At the rev-vdW-DF2//r2SCAN+rVV10 level, the reaction Hf(NH3)2* + 4 F* → Hf vacancy + HfF4(NH3)2(g) at a top Hf atom (originally bonded to 5 F and 1 O) on amorphous HfO₂ with 6.7 F/nm² (1.19 nm² surface cell) (remark: not checked against measurements; a state may be metastable; one patch of a glass that a learned potential made; the surface is metastable, as it has a lower form) shows a desorption energy of the etch product of 3.61 eV.
According to HSE06-D3(BJ)//r2SCAN+rVV10, the reaction Al(hfac)* + 2 F* → Al vacancy + AlF2(hfac)(g) at a top Al atom (originally bonded to 5 F) on α-AlF3(11-20) (1.39 nm² cell) (remark: not checked against measurements) has a desorption energy of the etch product of 4.10 eV.
According to rev-vdW-DF2//r2SCAN+rVV10, the reaction Al(Me2amd)* + 2 F* → Al vacancy + AlF2(Me2amd)(g) (Me2amd = N,N'-dimethylacetamidinate) at a top Al atom (originally bonded to 3 O and 3 F) on fluorinated α-Al2O3(0001), with 15.3 F per nm² (1.37 nm² cell) (remark: not checked against measurements) has a desorption energy of the etch product of 1.76 eV.